DFT results

Al2Sr2SiO7 in #113, (201) surface plane / DFT-r2SCAN / specific surface energy 1.1 J m⁻²
Al3NiSiN5 in #55 / DFT-r2SCAN (remark: the magnetic order is undecided) / highest magnetic moment on any atom 1.25 Bohr magnetons / magnetisation μ0M 0.11 T / modulus of the electron spin polarization P(EF) 99 % / FM stabilisation energy against the most favourable competing order 0.0 meV per magnetic atom
HfNiBi2O6 in #7 / HSE06+D3 / ΔHf -1.9 eV/atom
Y2BaTe4 in #62, gap: HSE06, wavelength: 589, thickness: 500 / an independent-particle absorption spectrum (r2SCAN, shifted to HSE06's gap) / calculated blueshift of the optical absorption onset from the electronic band gap 0.72 eV / index of refraction n for 589 nm light 3.11 / birefringence value (Δn) at λ = 589 nm 0.140
MoAgCsS4 in #82, (100) surface plane / r2SCAN+rVV10 / IP 5.8 eV
NbSbSe4 in #91 / r2SCAN+rVV10 / volume per atom 26 Å³/atom
ErH2(BH4) in P21/m / r2SCAN+rVV10 / ΔHf -0.4 eV/atom
InSe in C2/m, (100) surface / r2SCAN+rVV10 / specific surface energy 0.4 J m⁻²
RuAu2O5 in #74 / DFT-r2SCAN / volume per atom 14 Å³/atom
NdHfAl2 in R-3m / DFT-r2SCAN / ΔHf -0.4 eV/atom
MnP-type FeAs in #62 / DFT-r2SCAN / magnetic moment per atom 0.0 Bohr magnetons per atom
Nb3V2Te4 in C2/m / DFT-r2SCAN / bulk modulus B 55 GPa
Ga3Cr2Si in #65 / DFT-r2SCAN / density 5.84 g/cc / signed distance to the hull of all other phases (positive above) 121 meV/atom / cohesive energy per atom 3.39 eV/atom / total density of states (TDOS) at EF 0.08 per eV per atom
VMn2Te5 in #5 / r2SCAN+rVV10 / magnetic moment per atom 1.4 Bohr magnetons per atom
Zr2AlNi2N5 in #38 / DFT-r2SCAN / density 6.05 g/cc / signed distance to the hull of all other phases (positive above) 211 meV/atom / cohesive energy per atom 5.78 eV/atom / total density of states (TDOS) at EF 0.24 per eV per atom
GaMn2Hf3N in #227 / DFT-r2SCAN / shear modulus G 101 GPa / elastic modulus 244 GPa